According to harmonic transition-state theory on optB88-vdW//rev-vdW-DF2, the reaction Co(cyclo[CCHCHCHCH])* → Co* + cyclo[CCHCHCHCH]* on Co/Si-terminated CoSi(100) precovered with 15.4 Si per nm² (1.17 nm² cell) (remark: the same calculation in rev-vdW-DF2 missed its lab check on clean surfaces' barriers; the surface itself rearranges; the layer rearranges into a higher form than its reference, and a lower one may exist; the barrier may be too high, as the path starts above the reactants' lowest state; the saddle has no imaginary mode on a rigid slab) has a log₁₀(k_−1/s⁻¹), reverse step, per site with θ = 1 for each reacting adsorbate, T = 300 °C of -7.6. At the DLPNO-CCSD(T)/CBS//B3LYP-D4 plus ωB97M-V/SMD solvation level, Si-C cleavage by HF(aq) in SiF3-CH(SiH3)2 (cluster model for SiC or SiCO) (3 further explicit waters, etchant at 1 mol/L, associative path) (remark: this method missed its lab check) shows a reactant-complex free energy at 25 °C, referenced to the free reactants of 32.6 kJ/mol, a Gibbs free energy of the first transition state (Si-F bond formation and H transfer) relative to the separated reactants at 25 °C of 40.6 kJ/mol, a Gibbs free energy of the intermediate (adduct) relative to the separated reactants at 25 °C of 18.5 kJ/mol, a Gibbs energy of the second transition state relative to the separated reactants (Si-O forms, Si-C breaks and 2 H transfers, 25 °C) of 161.9 kJ/mol and a Gibbs free energy change from the separated reactants to the product complex at 25 °C of -55.9 kJ/mol. At the dielectric-dependent r2SCAN hybrid on r2SCAN geometries level, Au_Si at a Lomer edge dislocation in Si (space group Fd-3m) (Burgers vector 1/2⟨110⟩, line along ⟨110⟩, glide plane (001), core structure: 5/7 ring, one defect per 15.4 Å of line) (remark: the same calculation in r2SCAN missed its lab check; the crystal between the cell's cores is strongly sheared) shows a dislocation binding energy with the Fermi level at the middle of the band gap, positive if attractive, defect charge 0 in the bulk and -1 at the dislocation core of 1.18 eV. According to PBE0-D3(BJ)//ωB97X-D3(BJ), the gas-phase dissociation Ge(OH)(dmap) → Ge(dmap) + OH (dmap: 1-dimethylamino-2-propoxo) (remark: not checked against measurements) has a bond dissociation energy at 0 K of 4.23 eV.